First-principles data

At the GGA-PBEsol level, Ni1 Pd1 Se4 Sr2 [No. 12] shows a SrPdSe2–SrNiSe2 mixing energy (Cmcm endmembers as reference) of 4.134 meV/atom.